At the PBEsol level, CuRhHf₄ (space group P4/mmm) shows a basal-plane ρλ of 12.74 10⁻¹⁶ Ω m², a c-axis resistivity scaling figure of merit (ρ0λ) of 27.95 10⁻¹⁶ Ω m², a ν_VRH of 0.312, a longitudinal sound velocity vl (polycrystalline) of 4.109 km/s, a polycrystalline shear wave velocity of 2.149 km/s and a Debye temperature from elastic constants of 272.1 K.